ZnNiCr4Te8 (space group F-43m) was studied in r²SCAN, where its formation enthalpy equals -0.42 eV per atom.
Within r²SCAN, Ru2SiO6 (space group P21) is found to have a volume per atom of 11.0 Å³ per atom.
The (10-10) surface of NaTi2Se3 (space group P63/mmc) was studied in r²SCAN, where its WF equals 4.06 eV.
NbFe₁₂Co₃Be₃₂ (space group I4̄m2) (double counting: fixed, bands: pbesol, kelvin: 600) was studied in PBEsol+DMFT at 600 K with a fixed double counting, where its percentage of magnetic-ion-derived states at the poorer edge of the DMFT gap E_g, reported as 0 if E_g is zero or set by a wide band equals 0.00 %.
Within r²SCAN, Sr₁₂Co₅MnGa₆As₆O₁₈ (space group C222) is found to have a theoretical density of 5.84 g/cm3, a cohesive energy of 4.85 eV per atom and an electronic density of states at the Fermi level N(E_F) of 0.081 per eV per atom.
RuTl₃H₆ (space group R3̄m) (double counting: fixed, bands: r2scan, kelvin: 600) was studied in r2SCAN+DMFT at 600 K with a fixed double counting, paramagnetic, where its PM-state E_gap (DMFT) equals 0.0 eV, its largest dynamically screened local magnetic moment along a single axis in the paramagnetic phase (DMFT) equals 0.60 μ_B and its largest instantaneous local magnetic moment along one axis from DMFT equals 1.48 μ_B.
GeTeSe₄ (space group P1) was studied in r2SCAN+rVV10, where its theoretical density equals 4.59 g/cm3, its energy relative to competing phases equals 68 meV/atom and its cohesive energy equals 2.99 eV per atom.
Within r2SCAN+rVV10, Cu4SnO4 (space group P4/mmm) is found to have a total magnetic moment per atom of 0.00 Bohr magnetons per atom.
Na2NiP (space group Cmcm) was studied in a learned potential, on a structure that the potential relaxed and DFT didn't, where its MLIP-relaxed volume (no DFT relaxation) equals 18.92 Å³ per atom, its E_f (MLIP energy and geometry, not DFT-relaxed) equals -0.348 eV per atom and its MLIP energy above competing phases (MLIP-relaxed structure, no DFT relaxation) equals 102 meV/atom.
SiPN₃ (space group P2₁) was studied in r2SCAN+rVV10, where its formation enthalpy equals -0.87 eV per atom.
Ba2Sr3(BO3)3Cl (space group C2221) was studied in r²SCAN, where its volume per atom equals 15.7 Å³ per atom.
Within PBEsol+DMFT at 600 K with a fixed double counting, paramagnetic, LaNi₂Pt₃ (space group P6/mmm) (double counting: fixed, kelvin: 600) is found to have a PM-state E_gap (DMFT) of 0.0 eV, a DMFT mass enhancement of 1.30, a γ per formula unit (DMFT) of 15.6 mJ/(mol K²), a largest dynamically screened local magnetic moment along a single axis in the paramagnetic phase (DMFT) of 0.20 μ_B and a largest instantaneous local magnetic moment along one axis from DMFT of 1.04 μ_B.
Within r2SCAN+U, MnNbO₄ (space group I4₁md) is found to have a maximum local magnetic moment of 3.42 μ_B, a μ_0M_s of 0.00 T and an energetic preference for ferromagnetism over the lowest-lying alternative ordering of -15.1 meV per magnetic atom.
Within r²SCAN, Au2ScRuO6 (space group P2/m) is found to have a volume per atom of 12.4 Å³ per atom.
Within r2SCANh, HgNi₃O₄ (space group P3̄m1) is found to have a calculated bandgap of 1.36 eV.
Within DD-RSH-CAM, AlPO₄ (space group I4̄3m) is found to have a calculated difference between the lowest direct and fundamental band gaps (E_dir − E_g) in DD-RSH-CAM of 0.00 eV.